DFT results

| formula | symmetry | method | compression modulus [GPa] |
|---|---|---|---|
| Ir-Zn compound Ir3Zn8 | C2/m, monoclinic | r2SCAN | 158 |
| Tm5NiPb3 | P63/mcm | r2SCAN | 67 |
| C36 NbZn2 | P6_3/mmc, hexagonal | r2SCAN | 156 |
| barium zinc vanadium oxide Ba2ZnV2O8 | P2_1/c, monoclinic | r2SCAN | 66 |
| CaIrCuSi2 | I-4m2 | r2SCAN | 125 |
| Sr-Ir compound Sr2Ir | Fm-3m, cubic | r2SCAN | 41 |
| scandium rhodium oxide Sc3RhO | Cmcm, orthorhombic | r2SCAN | 125 |
| Ag-Sn compound Ag4Sn | I4/m, tetragonal | r2SCAN | 92 |
| zirconium cobalt silicide Zr2Co3Si | P6_3/mmc, hexagonal | r2SCAN | 195 |
| InPS4 | P21/c | r²SCAN+rVV10 | 16 |
| Ba-Mg-Ga-Al compound Ba2MgGa4Al3 | P-4m2, tetragonal | r2SCAN | 52 |
| Li-Tm-Sn compound LiTmSn | P6_3mc, hexagonal | r2SCAN | 60 |